## ordered Ga0.75Al0.25N (Fmm2), neutral interstitial O, 32-atom cell, μi = μi(pure element)
LDA results
remark: doubtful: it includes the strain energy of another functional's geometry
ΔEf: 1.31 eV

## GdAlO3 (Imma), neutral Gd vacancy, 40-atom cell, from the pure elements
r2SCAN results
remark: doubtful
ΔEf: 13.22 eV

## Ga2Zn2Ca2Ba (R-3m), neutral interstitial O, 28-atom cell, μi = μi(pure element)
MACE-MPA-0 (machine-learned potential) results
ΔEf: -5.02 eV

## TlNaRb2F6 (Fm-3m), neutral Tl antisite on the Rb site, 40-atom cell, μi = μi(pure element)
LDA results
remark: doubtful: it includes the strain energy of another functional's geometry
ΔEf: 2.51 eV

## LaAlTa2O8 (Cm), neutral O vacancy (site 4 of 8), 48-atom cell, from the pure elements
PBEsol results
ΔEf: 6.76 eV

## IrTa7 (Pm-3), neutral Ta antisite on the Ir site, 32-site supercell, μ_Ir at the Ir-rich limit
SevenNet-l3i5 (machine-learned potential) results
ΔEf: 2.08 eV

## WV4Zr (F-43m), neutral Zr vacancy defect, 24-atom cell, μi = μi(pure element)
optB86b-vdW results
remark: doubtful: it includes the strain energy of another functional's geometry
ΔEf: 5.41 eV

## Ta4NbMo3 (Pmmm), neutral O interstitial, 32-atom cell, from the pure elements
LDA results
remark: doubtful: it includes the strain energy of another functional's geometry
ΔEf: -3.63 eV

## In4Al3P4As3 (P1), neutral As vacancy (next to 3 Al and 1 In), 28-atom cell, from the pure elements
r2SCAN results
ΔEf: 4.17 eV

## CuNiSr2As2 (P-6m2), neutral Cu vacancy defect, 24-atom cell, μi = μi(pure element)
PET-MAD-S 1.6 (machine-learned potential) results
ΔEf: 0.61 eV

## nickel diantimonide (NiSb2) (Pa-3), neutral Sb vacancy defect, 24-site supercell, μ_Ni at the Ni-rich limit
HSE06 results
remark: doubtful: it includes the strain energy of another functional's geometry
ΔEf: 1.89 eV

## Ag6YMg (C2/m), neutral Ag vacancy defect (next to 8 Ag, 1 Mg and 3 Y), 32-atom cell, μi = μi(pure element)
LDA results
remark: doubtful: it includes the strain energy of another functional's geometry
ΔEf: 1.21 eV

## NbTa2O6 (P4_2/mnm), neutral Nb vacancy defect, 36-atom cell, μi = μi(pure element)
r2SCAN results
ΔEf: 0.57 eV

## TiTl2LiCl6 (R-3), neutral Tl vacancy defect, 40-atom cell, μi = μi(pure element)
r2SCAN results
remark: doubtful: the run may have ended in a false, metastable or unconverged electronic or spin state
ΔEf: 0.75 eV

## CuRh3Ca2Sb4 (P-4m2), neutral interstitial H, 30-atom cell, μi = μi(pure element)
HSE06 results
remark: doubtful: it includes the strain energy of another functional's geometry
ΔEf: 0.25 eV

## GaV8C4 (P-1), neutral vanadium vacancy defect (site 4 of 4), 26-atom cell, μi = μi(pure element)
PBEsol results
ΔEf: 4.08 eV